HSE predicts that Na4 O6 Sb1 Sc1 (#5) has a calculated band gap E_g of 4.85 eV. r²SCAN gives Ba3 Cl1 N5 O1 Si3 (#9) a calculated band gap E_g of 2.01 eV. r²SCAN gives intermetallic SrMnAl3 (#221) a calculated band gap E_g of 0.00 eV. HSE predicts that Ba5 Br3 P5 (#12) has a calculated band gap E_g of 0.00 eV. HSE gives BaAgCmTe3 (#63) a calculated band gap E_g of 1.43 eV. HSE gives CaPdAu2 (R-3m) a calculated band gap E_g of 0.00 eV. HSE predicts that Co1 Cu1 Ge1 S4 (#74) has a calculated band gap E_g of 0.94 eV. HSE gives scandium zirconium sulfide (Sc3ZrS4) (#13) a calculated band gap E_g of 0.00 eV. HSE gives thallium titanium fluoride (Tl3TiF6) (#71) a calculated band gap E_g of 2.02 eV. HSE predicts that nickel sulphate (NiSO4) (#62) has a calculated band gap E_g of 5.17 eV. HSE predicts that rubidium sodium fluoride (Rb3NaF4) (#139) has a calculated band gap E_g of 7.46 eV. HSE gives lanthanum yttrium telluride (La5Y3Te8) (#166) a calculated band gap E_g of 0.00 eV. HSE predicts that Cu4 Ge1 P10 (#160) has a calculated band gap E_g of 0.71 eV. Experiment gives B (Pnnm) a band gap of 2.1 eV (γ (orthorhombic)). r²SCAN gives γ-orthorhombic elemental boron a calculated band gap E_g of 1.61 eV. r²SCAN predicts that intermetallic NbPd2Pt (#59) has a calculated band gap E_g of 0.00 eV. HSE gives H2 In2 O11 S1 Te2 (#15) a calculated band gap E_g of 5.11 eV.